Crystal  Space group  Case  Method  Remark  Surface energy per unit area [J/m2]
bcc Hg(001)  -  9.4 Å thick film  MACE-MPA-0 (machine-learned potential)  -  0.10
EuGe2-type BaSi2(11-20)  -  4.1 Å thick film  PET-OMAD-S (machine-learned potential)  -  0.67
rhombohedral Ge2SiC(11-20)  R3m  5.3 Å thick film  PBE+D3(BJ)  doubtful: it includes the strain energy of another functional's geometry  0.98
SrCoNiAs2  I-4m2  (100) surface, 6.0 Å film  SevenNet-l3i5 (machine-learned potential)  -  0.69
trigonal SnO2(0001)  P3221  6.3 Å thick film  MACE-MPA-0 (machine-learned potential)  -  0.62
tetragonal chalcocite (Cu2S)  -  (001) facet, 10.4 Å thick film  PBEsol+D3(BJ)  doubtful: it includes the strain energy of another functional's geometry  1.14
trigonal AlNbTiC(10-10)  P-3m1  8.0 Å thick film  PBEsol  -  2.94
ε-InAu3(100)  -  9.4 Å thick film  SevenNet-0 (machine-learned potential)  -  0.45
tetragonal TiAg4S4(100)  I-42m  11.8 Å thick film  PBEsol  -  0.54
monoclinic Al2PAs(010)  Cm  7.9 Å thick film  PBEsol  doubtful: it includes the strain energy of another functional's geometry  0.87
Ga3PAs2  Imm2  (100) surface, 7.9 Å film  PBE+D3  doubtful: it includes the strain energy of another functional's geometry  0.84
Al2Cu  P2/m  (001) surface, 19.7 Å film  r2SCAN  doubtful: it includes the strain energy of another functional's geometry  0.99
monoclinic AuPt3(001)  C2/c  9.1 Å thick film  PBEsol  -  1.59
tetragonal WSi2  I4/mmm  (110) surface, 11.4 Å film  PBE  -  2.27
wurtzite LiBr  P63mc  (10-10) surface, 10.7 Å film  PET-MAD-S 1.6+D3(BJ) (machine-learned potential)  -  0.28
Co3NiSi2  P21/m  (010) surface, 5.5 Å film  PET-OMat-S (machine-learned potential)  -  2.26